First-principles data

## Bi3Sb2Te2 in C2/m
r2SCAN+rVV10 results
density of states at the Fermi level with spin-orbit coupling: 0.42 per eV per atom

## Tl2U3HfO12 in R-3m
r2SCAN meta-GGA results
NN U–O separation: 2.00 angstrom
NN Hf–O separation: 2.08 angstrom
NN Tl–O separation: 2.98 angstrom

## vanadium disilicide in Fddd
r2SCAN meta-GGA results
D(E_F): 0.43 per eV per atom

## Ca2Pt3Si in R-3m
r2SCAN meta-GGA results
ρλ along the worst axis: 19.4 ×10⁻¹⁶ Ω m²

## InPTe4 in P-42c
r2SCAN + SOC results
bandgap (r2SCAN, SOC included): 0.59 eV

## C12H18MoN6O3 in R-3
r2SCAN+rVV10 results
m_e*: 14.00 m_e

## Zr3As in P42/n
r2SCAN meta-GGA results
bulk modulus: 124 GPa

## NaTl(BF4)2 in P-3
r2SCAN meta-GGA results
effective mass of electrons in the (001) plane: 0.95 m_e
electron effective mass along c: 0.89 m_e

## Sr2Pt4BiAs3 in P-4m2
r2SCAN meta-GGA results
ε_1 at 633 nm: -2.7
imaginary dielectric function ε_2(633 nm): 12

## Na4In3RuO8 in R-3m
r2SCAN shifted to the HSE06 gap results
calculated absorption onset energy minus bandgap: 0.37 eV
direct absorption onset at α = 10 μm⁻¹: 4.65 eV
direct absorption coefficient at 589 nm: 0.28 per μm
ideal solar cell efficiency for a 0.5 μm thick absorber with direct absorption only: 8.7 %

## Sr4Ca3Au2 in C2/m
r2SCAN meta-GGA results
46 component of the elastic stiffness tensor in Voigt notation: -1.0 GPa

## ScMgGe in P-62m
r2SCAN meta-GGA results
D(E_F): 0.34 per eV per atom

## Ag8In3 in C2/m
r2SCAN meta-GGA results
average volume per atom: 18.5 Å³ per atom

## Zr2Ir3PtSi4 in P-4m2
r2SCAN meta-GGA results
imaginary dielectric function ε_2 (interband only) at 3 eV: 14
imaginary dielectric function ε_2 (interband only) at 5 eV: 10

## MgVRhIr in P4mm
r2SCAN meta-GGA results
net magnetic moment μ: 0.21 μ_B/atom

## Sn2VF6 in C2/c
r2SCAN+U results
V_zz at the Sn nucleus: -21.9 ×10²¹ V/m²
(V_xx − V_yy)/V_zz at the Sn site: 0.28
V_zz at the V nucleus: -1.54 ×10²¹ V/m²
(V_xx − V_yy)/V_zz at the V site: 0.09
magnitude of the V quadrupole coupling constant: 1.93 MHz
V NQR frequency ν_NQR (highest line): 0.414 MHz

## Mg2ZnSn2 in Ibam
r2SCAN meta-GGA results
λ at the reflectance dip: 670 nm
minimum reflectance of the dip: 54 %

## Cs2Cu2AuBr6 in C2/m
r2SCAN+rVV10 results
bromine 4p occupation number per atom: 5.5
centre of gravity of the occupied Br 4p states with respect to the Fermi energy: -3.09 eV

## Ag4ZnGa7 in P-3m1
r2SCAN meta-GGA results
imaginary dielectric function ε_2 (interband only) at 0.5 eV: 159
imaginary dielectric function ε_2 (interband only) at 0.75 eV: 95
imaginary dielectric function ε_2 (interband only) at 1 eV: 57
imaginary dielectric function ε_2 (interband only) at 1.25 eV: 44
imaginary dielectric function ε_2 (interband only) at 1.5 eV: 28
imaginary dielectric function ε_2 (interband only) at 2 eV: 21

## LaSiP in Cmcm
r2SCAN meta-GGA results
⟨q_Bader⟩(La): 1.64 e
⟨q_Bader⟩(Si): 0.06 e
⟨q_Bader⟩(P): -1.70 e

## MgSiAsP in I212121
r2SCAN meta-GGA results
VBM-referenced center of mass of the occupied P 3p partial DOS: -2.48 eV

## Cu2CrTi3S8 in R-3m
r2SCAN meta-GGA results
NN Cu–S separation: 2.24 angstrom
NN Cr–S separation: 2.42 angstrom
NN Ti–S separation: 2.44 angstrom

## ScPtCu2 in Pmmn
r2SCAN meta-GGA results
bulk modulus: 143 GPa

## CoNiPdPt in I-4m2
r2SCAN meta-GGA results
magnetization: 0.85 T
P(E_F): -69 %